Compound & Symmetry & Case & Method & C–W bond length at the defect [Å] \\
\hline
HfZrO4 & Pc & C on O's site next to W on Hf's site, polar orthorhombic phase, Hf and Zr in alternate (001) planes, charge 0, at a 3-fold site of O, C1 symmetry & HSE06 at r2SCAN's lattice & 1.768 \\